DFT results

At the r2SCAN+rVV10 level, ReO2Cl3 [P-1] shows a crystallographic density D_x of 4.21 g/cm3, a formation energy with respect to competing phases of 10 meV/atom and a cohesive energy of the solid of 4.10 eV/atom. At the PBE level, vacancy-ordered double perovskite cesium hexachlorostannate shows a crystallographic density D_x of 3.19 g/cm3 and a cohesive energy of the solid of 3.03 eV/atom. At the r2SCAN level, BC6 [R-3m] shows a crystallographic density D_x of 3.31 g/cm3, a formation energy with respect to competing phases of 299 meV/atom, a cohesive energy of the solid of 7.13 eV/atom and a DOS at E_F of 0.10 per eV per atom. According to r2SCAN, Tb3ScS6 [C2/m] has a crystallographic density D_x of 5.36 g/cm3 and a formation energy with respect to competing phases of 12 meV/atom. According to r2SCAN+rVV10, Rb2CuFeCl6 [R-3m] has a crystallographic density D_x of 3.50 g/cm3, a formation energy with respect to competing phases of -17 meV/atom and a cohesive energy of the solid of 3.44 eV/atom. At the r2SCAN level, Sr2Sb2O2S3 [C2/c] shows a crystallographic density D_x of 4.30 g/cm3, a formation energy with respect to competing phases of -9 meV/atom and a cohesive energy of the solid of 4.30 eV/atom. At the r2SCAN level, Zr3Ti3P2S4 [P3m1] shows a crystallographic density D_x of 5.01 g/cm3, a cohesive energy of the solid of 5.71 eV/atom and a DOS at E_F of 0.571 per eV per atom. At the r2SCAN+rVV10 level, Na2ZnIn2S5 [C2/m] shows a crystallographic density D_x of 4.24 g/cm3, a formation energy with respect to competing phases of 121 meV/atom and a cohesive energy of the solid of 3.43 eV/atom. At the r2SCAN+U level, CsCoO2 [Fdd2] shows a crystallographic density D_x of 5.18 g/cm3. At the r2SCAN+rVV10 level, CsLiSnAs2 [I-4m2] shows a crystallographic density D_x of 4.89 g/cm3, a formation energy with respect to competing phases of -38 meV/atom and a cohesive energy of the solid of 3.00 eV/atom. According to r2SCAN+rVV10, LiAg3O2 [Ibam] has a crystallographic density D_x of 7.32 g/cm3, a formation energy with respect to competing phases of -16 meV/atom and a cohesive energy of the solid of 3.48 eV/atom. Experimentally, it has a density of 7.04 g/cm³. At the r2SCAN level, TiNi3 [R-3m] shows a crystallographic density D_x of 8.16 g/cm3, a cohesive energy of the solid of 5.12 eV/atom and a DOS at E_F of 0.24 per eV per atom. At the r2SCAN+rVV10 level, Ti3C2O2 [R-3m] shows a crystallographic density D_x of 4.41 g/cm3, a formation energy with respect to competing phases of 136 meV/atom, a cohesive energy of the solid of 7.03 eV/atom and a DOS at E_F of 0.11 per eV per atom. At the r2SCAN level, BeSiN2 [Pmc21] shows a crystallographic density D_x of 3.26 g/cm3, a formation energy with respect to competing phases of -139 meV/atom and a cohesive energy of the solid of 5.91 eV/atom. In experiments on BeSiN2 (wurtzite, P63mc), the density is 3.12 g/cm³ (pycnometric). At the r2SCAN+rVV10 level, Sn3S13 [P21/m] shows a crystallographic density D_x of 3.26 g/cm3, a formation energy with respect to competing phases of 23 meV/atom and a cohesive energy of the solid of 3.42 eV/atom. According to r2SCAN+rVV10, ReCl4 [Cmmm] has a crystallographic density D_x of 4.77 g/cm3, a formation energy with respect to competing phases of 13 meV/atom and a cohesive energy of the solid of 3.53 eV/atom. According to PBE, HfPdSi [Pnma] has a crystallographic density D_x of 10.63 g/cm3, a formation energy with respect to competing phases of -85 meV/atom, a cohesive energy of the solid of 5.84 eV/atom and a DOS at E_F of 0.07 per eV per atom. At the r2SCAN+rVV10 level, WCoSi [Cmcm] shows a crystallographic density D_x of 12.60 g/cm3, a formation energy with respect to competing phases of -40 meV/atom, a cohesive energy of the solid of 6.44 eV/atom and a DOS at E_F of 0.57 per eV per atom. According to r2SCAN, Li3Mn5N4 [Cm] has a crystallographic density D_x of 4.29 g/cm3, a formation energy with respect to competing phases of 92 meV/atom, a cohesive energy of the solid of 3.81 eV/atom and a DOS at E_F of 0.12 per eV per atom. According to r2SCAN, Pr2BeMnO6 [R-3] has a crystallographic density D_x of 7.02 g/cm3 and a formation energy with respect to competing phases of 31 meV/atom. According to r2SCAN, MgNiCuIn [F-43m] has a crystallographic density D_x of 7.27 g/cm3, a cohesive energy of the solid of 3.30 eV/atom and a DOS at E_F of 0.36 per eV per atom. At the r2SCAN level, Sr2ScOsO6 [Fm-3m] shows a crystallographic density D_x of 6.55 g/cm3 and a cohesive energy of the solid of 6.06 eV/atom. At the PBE level, TcMnBe2 [P4/nmm] shows a crystallographic density D_x of 6.61 g/cm3, a formation energy with respect to competing phases of 256 meV/atom, a cohesive energy of the solid of 4.61 eV/atom and a DOS at E_F of 0.60 per eV per atom. According to r2SCAN, BaAc2Cu2O6 [I4/mmm] has a crystallographic density D_x of 8.36 g/cm3 and a cohesive energy of the solid of 5.56 eV/atom.